DFT results

According to r2SCAN+rVV10, KRbSnCl₆ (space group #156) (remark: doubtful: the cell and its end members may not have kept one structure) has a mixing energy relative to Rb₂SnCl₆ and K₂SnCl₆ in the P3̄m1 structure of 0.518 meV per atom.